Task: estimate the HSE12 result for tetragonal Sc₂GaAlN₄ (space group P4/mmm) (under an applied pressure of 3 GPa).
Answer: V/N 10.1 A^3/atom

Q: What does r²SCAN give for rhombohedral PbCdSe₂ (space group R3̄m) (ε_[0001] = +2%, uniaxial)?
A: The V/N is 26.3 A^3/atom.

Task: estimate the BEEF-vdW result for orthorhombic Ca₂Pt₂Cd (space group Immm).
Answer: V/N 23.4 A^3/atom

Q: What does vdW-DF2 give for trigonal ZrRuBr₆ (space group P31m)?
A: The V/N is 30.3 A^3/atom.

Task: estimate the GGA-PBEsol result for orthorhombic LaRhPdAu (space group Pmmm).
Answer: V/N 18.2 A^3/atom

Task: estimate the SevenNet-0 (machine-learned potential) result for rhombohedral ScBiSbInO₆ (space group R3) (under an applied pressure of 8 GPa).
Answer: V/N 13.2 A^3/atom

Task: estimate the r²SCAN result for trigonal MgCd₂STe₂ (space group P3m1).
Answer: V/N 31.0 A^3/atom

Task: estimate the r2SCAN+rVV10 result for orthorhombic Y₂HfNiCu₂Al₃ (space group Amm2).
Answer: V/N 17.6 A^3/atom